Calculated properties

(0001) Pt$_2$Cu surface (P6$_3$/mmc), 19.7-Å-thick slab
functional: MEAM (force field)
surface energy σ: 1.28 J m-2

BaRh2Zn2 (I4/mmm), (100) surface, 11.2 Å film
functional: PBEsol
surface energy σ: 1.13 J m-2

(11-20) Ba$_2$SrZn$_2$Ga$_2$ surface (R-3m), 11.2-Å-thick slab
functional: PET-OMat-S (machine-learned potential)
surface energy σ: 0.43 J m-2

(010) PuOsB$_4$ surface (Cmmm), 4.7-Å-thick slab
functional: r²SCAN
remark: not the ground state
surface energy σ: 2.65 J m-2

(10-10) Mg$_4$Pt$_2$PdAu surface (R-3m), 3.9-Å-thick slab
functional: PBEsol
surface energy σ: 1.39 J m-2

(110) HfTa$_5$Mo$_4$ surface (P4/mmm), 6.8-Å-thick slab
functional: r²SCAN+rVV10
surface energy σ: 2.99 J m-2

(100) Cd$_3$Zn$_2$SeTe$_4$ surface (I-4m2), 8.8-Å-thick slab
functional: BEEF-vdW
remark: doubtful: it includes the strain energy of another functional's geometry
surface energy σ: 0.23 J m-2

YFeF6 (C2/m), (100) surface, 5.2 Å film
functional: HSE06
remark: doubtful: it includes the strain energy of another functional's geometry
surface energy σ: 0.76 J m-2